Computed values

delta′-SrSiO3 (P2_1/c, No. 14)
functional: r2SCAN
r2SCAN work of adhesion to Pd(001): 0.56 J/m²
r2SCAN interface energy with Pd(001): 2.06 J/m²
Wad/W_coh with Pd(001) (r2SCAN): 0.16

monoclinic ScNbO4 (010) on top of orthorhombic Ba2ZnSb2 (010)
functional: r2SCAN+rVV10 with HSE06 band edges
valence band offset Ev(ScNbO4) − Ev(Ba2ZnSb2): -4.40 eV
conduction band offset Ec(ScNbO4) − Ec(Ba2ZnSb2): 0.122 eV

a-Nd2O3 on a GaN substrate
functional: r2SCAN with hybrid band edges
remark: a learned potential made the glass; this method failed a lab check: barrier for electrons; 4f levels left out
CBO (Nd2O3 relative to GaN): 1.67 eV

a-HfSiO4 on a GaN substrate
functional: r2SCAN with hybrid band edges
remark: a learned potential made the glass; this method failed a lab check: barrier for electrons
CBO (HfSiO4 relative to GaN): 2.92 eV

Fd-3m MgIn2S4(100) on I4/mmm Ba2HfS4(001)
functional: r2SCAN+rVV10 with HSE06 band edges
valence band offset Ev(MgIn2S4) − Ev(Ba2HfS4): -1.25 eV
conduction band offset Ec(MgIn2S4) − Ec(Ba2HfS4): -0.148 eV

Fddd Sc2Se3(001) on Fd-3m Si(111), fit 3
functional: r2SCAN+rVV10
closest atomic contact across the interface: 2.40 Å

a-Al0.8Si0.2O1.6 on a 4H-SiC substrate
functional: r2SCAN with hybrid band edges
remark: a learned potential made the glass; this method failed a lab check: barrier for electrons
CBO (Al0.8Si0.2O1.6 relative to 4H-SiC): 1.30 eV

tetragonal SrWO4 (001) covered by monoclinic Ni3Sn4 (100)
functional: r2SCAN+rVV10
closest atomic contact across the interface: 1.90 Å
dipole potential step across the interface: 0.548 eV

P6/mmm TaB2(10-11) on I4/mmm In(101)
functional: r2SCAN+rVV10
work of separation: 1.66 J/m²
closest atomic contact across the interface: 2.45 Å
contact potential difference: 0.481 eV

V/Cd2SeTe (110) stack
functional: r2SCAN with HSE06 band edges
remark: this method failed a lab check: a barrier's change between two contacts on one III–V crystal; this method failed a lab check: a barrier's change between two nitrides or other such compounds on Si or Ge
n-SBH: -0.362 eV
p-SBH: 1.46 eV

In0.4375Al0.25Ga0.3125As0.875P0.125/In0.875Al0.125P heterojunction, pseudomorphic on GaAs(110)
functional: HSE06 with spin–orbit coupling
conduction band offset Ec(In0.875Al0.125P) − Ec(In0.4375Al0.25Ga0.3125As0.875P0.125): 0.0427 eV
valence band offset Ev(In0.4375Al0.25Ga0.3125As0.875P0.125) − Ev(In0.875Al0.125P): 0.327 eV
calculated band gap of In0.4375Al0.25Ga0.3125As0.875P0.125: 1.32 eV
calculated band gap of In0.875Al0.125P: 1.69 eV

hexagonal BeO (11-20) on top of orthorhombic SrCaSi (001)
functional: r2SCAN+rVV10 with HSE06 band edges
valence band offset Ev(BeO) − Ev(SrCaSi): -5.29 eV
conduction band offset Ec(BeO) − Ec(SrCaSi): 3.46 eV

Ti on AlAs(001)
functional: r2SCAN with HSE06 band edges
remark: this method failed a lab check: a barrier's change between two contacts on one III–V crystal; this method failed a lab check: a barrier's change between two nitrides or other such compounds on Si or Ge
n-SBH: 0.765 eV
p-SBH: 1.23 eV

I222 Ag2BaSnSe4(010) on F-43m InP(111)B
functional: r2SCAN+rVV10 with HSE06 band edges
valence band offset Ev(Ag2BaSnSe4) − Ev(InP): 1.22 eV
conduction band offset Ec(Ag2BaSnSe4) − Ec(InP): 0.715 eV

hexagonal AuSn (10-11) on top of cubic MgO (100)
functional: r2SCAN+rVV10 with HSE06 band edges
remark: this method failed a lab check: a barrier's change between two metals on one substrate
n-SBH: 4.05 eV
p-SBH: 2.65 eV

P-3m1 La2O2Se(0001) on P63/mmc LaSeF(0001), fit 3
functional: r2SCAN+rVV10
work of separation: 1.61 J/m²
closest atomic contact across the interface: 2.18 Å
dipole potential step across the interface: -1.48 eV

cubic Au (100) covered by tetragonal YB4 (100)
functional: r2SCAN+rVV10
work of separation: 2.88 J/m²
closest atomic contact across the interface: 2.08 Å
contact potential difference: -1.39 eV

1L-MoS2 supported on Sb (01-12)
functional: r2SCAN+rVV10 with HSE06 band edges
remark: this method failed a lab check: a barrier's change between two contacts, against spectra
n-SBH: 0.307 eV
p-SBH: 1.77 eV

trigonal Ho2O2Se (0001) covered by tetragonal MgGeP2 (110)
functional: r2SCAN+rVV10
work of separation: 0.709 J/m²
closest atomic contact across the interface: 1.76 Å
dipole potential step across the interface: 1.06 eV

tetragonal NbP (001) on top of tetragonal Ca4As2O (001)
functional: r2SCAN+rVV10 with HSE06 band edges
remark: this method failed a lab check: a barrier's change between two metals on one substrate
n-SBH: -0.160 eV
p-SBH: 2.02 eV

Zn2Sn2As3N (C2, No. 5), (1 1 0)-oriented surface
functional: r2SCAN
surface energy: 0.7 J/m²

cubic Ca3BiN (100) covered by cubic BaTe (100)
functional: r2SCAN+rVV10
work of separation: 0.808 J/m²
closest atomic contact across the interface: 2.58 Å
dipole potential step across the interface: 0.103 eV

hexagonal CdS (0001)B covered by hexagonal Cr2AlC (0001), fit 2
functional: r2SCAN+rVV10
closest atomic contact across the interface: 2.26 Å
dipole potential step across the interface: -0.426 eV

hexagonal CaAgP (10-10) covered by tetragonal TaO2 (110)
functional: r2SCAN+rVV10
remark: this method failed a lab check: work of separation
work of separation: 2.15 J/m²